crystal, case, method, remark, result
single interstitial Ag atom in a-Zn2SiO4, Fermi level at mid-gap, HSE06 on r²SCAN geometries, not checked against measurements; a learned potential made the glass, q of the most stable charge state 1 e
V_O + H near the interface of o-Hf0.5Zr0.5O2(100) on amorphous Al2O3, 0.0 Å into the amorphous Al2O3 from interface 1, r2SCAN meta-GGA, one site in one model; not checked against measurements, binding energy (positive if bound) relative to interstitial H 6.5 Å into the orthorhombic Hf0.5Zr0.5O2 (Fermi level at the CBM of orthorhombic Hf0.5Zr0.5O2) 0.84 eV
hexagonal gallium nitride, "Cu-on-Ga substitution, neutral, 2 unpaired electrons, 1e20 defects/cm³", PBEsol (partly with r²SCAN force constants) + T-matrix and Boltzmann transport, "the same calculation in r2SCAN missed its lab check; leaves out scattering by the defect's spin or reorientation; rough, as its electronic state depends on the k-points; sensitive to a small gap between the defect's levels", average mass-only phonon-defect scattering rate at 1 THz 0.00038 ns⁻¹; average mass-only phonon-defect scattering rate at 1.5 THz 0.0020 ns⁻¹; average mass-only phonon-defect scattering rate at 2 THz 0.0067 ns⁻¹; average mass-only phonon-defect scattering rate at 3 THz 0.042 ns⁻¹; average mass-only phonon-defect scattering rate at 4 THz 0.25 ns⁻¹; average mass-only phonon-defect scattering rate at 6 THz 1.2 ns⁻¹
adsorbate-free Ir(111), "band of the C-C stretch of CH3 bonded to C (2 modes per cell) at the reacting site after the step ZnEt* → Zn* + Et* (earlier: ZnEt2 dissociates at its bond to Et), 1.0 nm² cell", GGA-PBEsol, the product may have lower forms, mean internuclear distance r of the bonds taking part in the stretch 1.509 Å